Simulation summary

PBE+D3(BJ) predicts that ordered Rb0.5Li0.5F (C2/c, monoclinic) (+2.4% strain along [100], no Poisson relaxation) (remark: doubtful) has a directional harmonic mean hole mass ⟨1/mh*⟩⁻¹ of 5.958 m0.